Within HSE06 on r2SCAN geometries, an O atom (bonded to 1 In, 1 Ga and 1 Zn; 3.87 Å from the defect) at interstitial H (charge +1; as a hydroxyl; nearest metals Ga at 2.3 Å, Zn at 2.5 Å, In at 2.6 Å, Ga at 2.8 Å and Zn at 3.4 Å) in amorphous InGaZnO4 of low density (5.24 g/cm³) (remark: such values missed their lab check; a learned potential made the glass; includes a lasting rearrangement of the glass) is found to have a ¹⁷O C_Q of 5.21 MHz.